We ran r²SCAN ΔSCF on r²SCAN+rVV10 geometries on a surface Al atom (bonded to F and 3 N; 1.7 Å below the adsorbate-free surface's top heavy atom; one of 3 alike) beside intact adsorbed acetylacetone (enol) on AlN(0001) with 3/4 ML of F (1 ML = one per top-layer Al atom) (coverage 1.00 per nm²) (remark: its lab check passed, but had no case like this; the slab has an unscreened polarization field; the slab's own field lowers the top's lines by roughly 0.55 eV against the substrate's; a bond of the surface opens) and found that its ΔE_B(Al 2p3/2) relative to the substrate line is -0.39 eV and its initial-state part of BE(Al 2p3/2) − BE(substrate Al 2p3/2) is -0.79 eV.

We ran PBEsol ΔSCF on r²SCAN+rVV10 geometries on an Al atom (bonded to 4 Co of the surface) of the adsorbed product of the step AlMe* → Al* + Me* (earlier: AlMe3 monomer dissociates at its bond to Me, then the fragment gives Me to the face) on bare (0001)-oriented cobalt surface (coverage 1.19 per nm²) (remark: not checked against measurements; the product may have lower forms) and found that its core-level Al 2p3/2 binding-energy shift (relative to Al bonded to 3 C in gaseous AlMe3, after adding the adsorbate-free surface's work function) is -1.85 eV.

We ran r²SCAN ΔSCF on r²SCAN+rVV10 geometries on an Al atom (in C4H10AlO; bonded to O and C, and to 3 N of the surface) of the adsorbed product of the step AlMe2(OiPr) → AlMe(OiPr)* + Me* on pristine β-Si3N4(0001) (coverage 0.67 per nm²) (remark: not checked against measurements; the surface is metastable, as it has a lower form; the product may have lower forms) and found that its Al 2p3/2 core-level shift relative to Al bonded to O and 2 C in gas-phase AlMe2(OiPr) is 0.47 eV, its initial-state part of the Al 2p3/2 shift (relative to Al bonded to O and 2 C in gaseous AlMe2(OiPr)) is 2.03 eV and its screening (final-state) part of the Al 2p3/2 binding-energy shift vs. Al bonded to O and 2 C in gas-phase dimethylaluminum isopropoxide is -1.56 eV.

We ran PBEsol ΔSCF on r²SCAN+rVV10 geometries on a surface Al atom (bonded to 3 O, and to Si of the adsorbate; 0.5 Å above the adsorbate-free surface's top heavy atom) beside intact adsorbed SiH2 on clean α-Al2O3(0001) (coverage 0.73 per nm²) (remark: its lab check passed, but had no case like this; at best metastable, as a reacted form is lower) and found that its ΔE_B(Al 2p3/2) relative to the substrate line is -0.27 eV.